DFT results

compound; case; functional; remark; result
hydrogen interstitial (H_i) in amorphous In-Zn oxide with In:Zn = 1:5; -; HISS; "a learned potential made the glass; not checked against measurements"; σ[ε(+1/-1)] over sites (q = -1: hydride only) 0.25 eV
the reaction cyclo[CH(O)CHCHCHCHCH]* → C6H6* + O* on Ir(111); -; harmonic transition-state theory on rev-vdW-DF2; this method missed its lab check on barriers; "log10(kf/s⁻¹) at 200 °C 0.1; log10(kf/s⁻¹) at 300 °C 2.4; log10(kf/s⁻¹) at 400 °C 4.0; common logarithm of the rate constant of the back reaction in s⁻¹ per site, at 300 °C and unit coverages -2.5"
single H2O molecule on suspended single-layer h-BN containing a one-ring, six-atom vacancy with 6 singly H-terminated edge atoms; -; HSE06-D3(BJ) on r2SCAN+rVV10 geometries; r2SCAN+rVV10 missed its lab check on the few such cases measured; E(physisorbed system) − E(clean surface) − E(free adsorbate) -0.148 eV
gas-phase dissociative electron attachment e⁻ + HNEt2 → NHEt⁻ + C2H5; parent molecule: diethylamine; ωB97M-V//ωB97X-D3(BJ); not checked against measurements; thermodynamic energy threshold E_thr at 0 K 2.91 eV
oxygen vacancy in amorphous In–Ga–Zn–O (In:Ga:Zn = 2:1:1); Fermi level at the conduction band minimum, against ½O2; hybrid DFT (HSE06); "a learned potential made the glass; not checked against measurements; some of its traps are shallow in r2SCAN, and may ionise in a larger cell"; σ(E_f) over sites, q = 0 0.40 eV
organosilicate glass (SiCOH) with CH3/Si = 1 (Si22C22O33H66 model); reaction Si-CH3 + H2O → Si-OH + CH4 of one molecule with one Si-CH3 bond, at one 1.84 Å bond picked as typical, with the attacked Si bonded to 3 O and 1 C, and the leaving C to 3 H and 1 Si at angles of 111°, 111° and 111° to the bond, in the product; r2SCAN+rVV10; the glass is a bond-switching model; separation between the Si under attack and the incoming molecule's O 1.63 angstrom
the aqueous equilibrium [Ru(OH)3(H2O)3] ⇌ [Ru(OH)4(H2O)2]⁻ + H⁺; -; r2SCAN-D4/SMD//B3LYP-D4 with no outer waters and a literature proton hydration energy; "the same calculation in ωB97M-V/SMD missed its lab check; the method's mean absolute error on like measurements is 4.0 log units"; dissociation constant (pKa, 25 °C) 11.9
dissociation of adsorbed Ti(CH3)2 into adsorbed Ti(CH3) and CH3 on Si-terminated C49 TiSi2(021) (lattice parameters a < c < b); -; RPBE//rev-vdW-DF2; "a bond is so stretched that an adsorbate may be little more than its pieces; the path may not begin at the reactant's pose; DFT didn't follow the whole path"; forward barrier Ea,fwd, referenced to the adsorbed reactant 0.17 eV